First-principles data

an optimally tuned hybrid (PBE-based, with a spin-orbit correction) gives tetragonal Cu2MgSiTe4 (I-42m) a theoretical excess of the least direct gap over the band gap, by the optimally tuned hybrid of 0.06 eV.
r²SCAN predicts that orthorhombic MgGe2O5 (Pbam) has a net moment of 0.00 μB per atom.
r²SCAN predicts that ZrGe (Pnma) has an energy of formation of -0.87 eV per atom.
r2SCAN+rVV10, from the Fermi surface gives Pd4Au3Ga (I4/mmm) a mean plasma frequency of 4.13 eV.
r²SCAN gives Mg5Pd6Ag4Si16 (F-43m) a shear modulus of 47 GPa and a Young's modulus of 124 GPa.
r²SCAN predicts that the (100) cubic BaPdGa surface (P213) has a surface energy of 0.74 J/m².
r²SCAN gives InCrCl6 (C2) a theoretical band gap of 2.83 eV.
Ziman's formula (on r2SCAN's electron-phonon coupling, with PBEsol's spin-orbit correction) gives orthorhombic Y3CBi (Cmmm) a rise of the phonon-limited resistivity with temperature at 300 K in r2SCAN, with any correction for spin-orbit coupling of 0.368 % per K.
r2SCAN, from the optical spectrum predicts that tetragonal Ti3Si2 (P4/mbm) has a plasma energy of the free electrons of 3.49 eV.
r²SCAN gives trigonal TlTiSbO6 (P312) a lattice thermal conductivity in its best direction at 300 K by the Boltzmann equation in r2SCAN of 6.72 W/(m K).
r2SCAN+rVV10 gives orthorhombic MgCd2Te3 (Imm2) a net moment of 0.00 μB per atom.
r²SCAN predicts that trigonal Bi2Mg4O9 (P-3c1) has a lattice thermal conductivity along a at 300 K by the Boltzmann equation in r2SCAN of 7.50 W/(m K), a lattice thermal conductivity along b at 300 K by the Boltzmann equation in r2SCAN of 7.50 W/(m K), a lattice thermal conductivity along c at 300 K by the Boltzmann equation in r2SCAN of 9.13 W/(m K), a free path beyond which half of the heat is carried at 300 K by the Boltzmann equation in r2SCAN of 95.7 nm, a mean lattice thermal conductivity with one isotope of each element at 300 K by the Boltzmann equation in r2SCAN of 8.12 W/(m K) and a share of the heat-carrying phonons' scattering that is by four-phonon collisions at 300 K by the Boltzmann equation in r2SCAN of 2.5 %.
r2SCAN, for the best-conducting or the mean polarisation gives orthorhombic Sr7In3N2 (Cmmm) (remark: above a zero of ε1 at 0.70 eV that is too damped to count) an energy of the lowest plasmon for the best-conducting or the mean polarisation of 6.93 eV.
r2SCANh gives scheelite ZrGeO4 a net moment of 0.00 μB per atom.
r2SCAN+rVV10 gives 2H-MoSe2 (P63/mmc) an energy of formation of -0.75 eV per atom. In the lab, it shows a formation enthalpy of -234.4 kJ/mol, or -0.8098 eV/atom (298 K, fluorine combustion calorimetry).
r²SCAN predicts that cubic Ag4(SO4)Te (P213) has an electronic permittivity by r2SCAN of 6.35.
Boltzmann equation in PET-MAD, on a structure that the potential relaxed and DFT didn't predicts that tetragonal ZnGeN2 (I-42d) (temperature: 300) has a share of the lattice thermal conductivity that is tunnelling between modes at 300 K by the Boltzmann equation in a learned potential of 0.56 %, a share of the heat-carrying phonons' scattering that is by four-phonon collisions at 300 K by the Boltzmann equation in a learned potential of 3.1 %, a free path beyond which half of the heat is carried at 300 K by the Boltzmann equation in a learned potential of 308.0 nm, a lattice thermal conductivity along a at 300 K by the Boltzmann equation in a learned potential of 62.84 W/(m K), a lattice thermal conductivity along b at 300 K by the Boltzmann equation in a learned potential of 62.84 W/(m K) and a lattice thermal conductivity along c at 300 K by the Boltzmann equation in a learned potential of 67.41 W/(m K).
PBEsol predicts that tetragonal MgTiIn2 (P4/mmm) (wavelength: 633, thickness: 10) has a least plasma energy over polarisations of 3.95 eV, a ratio of the second-greatest to the greatest of the three principal plasma energies of 0.93, a reflectance at 633 nm of 51 %, a plasmonic quality −ε1/ε2 at 633 nm of 0.00, a lightness L* of 76 and a redness a* of 1.
r2SCAN+U with independent particles and r2SCAN+U's gap gives orthorhombic VO (Pmmn) a spread of the onset of absorption between polarisations of 0.19 eV, an electronic permittivity by independent particles of 5.81, an absorption coefficient at 589 nm of 0.00 per μm and a limiting solar efficiency of a film 30 nm thick of 1.21 %.
r²SCAN gives monoclinic Sr2GeS4 (P21) a volume of 25.6 Å³ per atom.
r2SCAN+rVV10 gives Al2SiTe (P-3m1) a volume of 26.0 Å³ per atom.
r²SCAN gives hexagonal Ba3Ir (P63/mcm) a density of 4.89 g/cm³, an energy above competing phases of 29 meV/atom, a cohesive energy of 3.51 eV/atom and a states at Fermi level of 0.77 per eV per atom.
r²SCAN gives orthorhombic Ta2Ru3Pd3 (Pmmm) an energy of formation of -0.32 eV per atom.
r²SCAN gives orthorhombic Ca3Bi4 (Fdd2) a theoretical band gap of 0.00 eV.
B3LYP gives monoclinic Cu2CdGeTe2S2 (C2) a theoretical band gap of 1.17 eV.
r²SCAN gives monoclinic Hf4CO (P21/c) a density of 13.11 g/cm³, an energy above competing phases of 58 meV/atom, a cohesive energy of 7.34 eV/atom and a states at Fermi level of 0.31 per eV per atom.
r2SCAN+rVV10 gives trigonal ZrSeS (P-3m1) (temperature: 300) a lattice thermal conductivity along c at 300 K by the Boltzmann equation in r2SCAN of 1.53 W/(m K).
r2SCANh gives monoclinic HfSnO4 (P2/c) a theoretical least direct gap of 5.18 eV, a density of 8.33 g/cm³ and an energy above competing phases of 30 meV/atom.
r²SCAN gives zinc-blende Ge0.5Si0.5 a share of the positive part of the expansion at 300 K that modes with a negative Grüneisen parameter cancel, by r2SCAN of 11 % and a mean linear thermal expansion at 300 K in the full quasi-harmonic approximation by r2SCAN of 4.6 10⁻⁶/K.
r²SCAN gives Nd2ZnSi3 (Imm2) (remark: 4f levels left out) a theoretical band gap of 0.00 eV.
r2SCANh gives ZrOS (P213) a net moment of 0.00 μB per atom.
r²SCAN gives half-Heusler MgNiSb a shear modulus of 51 GPa and a Young's modulus of 128 GPa.